Computed values

Compound, Space group, System, Functional, Remark, Result
gaseous Pd(O2CH)2⁺, -, "doublet, cation of: bis(formato)palladium", ωB97X-D3(BJ), -, E_ZPE 1.338 eV
interstitial N2 molecule in 3:1:2 amorphous In-Ga-Zn oxide (ratio In:Ga:Zn), -, "void-adjacent site where it sits as molecular N2 in charge state 0, one N bonded to Zn at 2.27 Å and the other to no metal, EF at the CBM, relative to N2 gas", HISS, a learned potential made the glass; not checked against measurements; without dispersion; one site in one model, charged-state formation energy (q = 0) 1.30 eV
wurtzite OZn, "P6_3mc, no. 186", "N_i, charge 0, Cs symmetry, local vibrational mode: the 2nd highest of 3, an asymmetric Zn-N-Zn stretch", RPBE at r2SCAN's lattice, "its lab check passed, but had no case like this", ν_harm 684 cm^-1
baddeleyite (O2Zr), -, "Sb_Zr, charge +1, atom: O with 3 Zr at 2.10 to 2.18 Å and 1 Sb at 2.62 Å, 2.6 Å from the defect", r²SCAN, -, ground-state partial charge on oxygen from Bader analysis -1.32 e; shift in the QTAIM atomic charge of O from its value in the defect-free crystal 0.04 e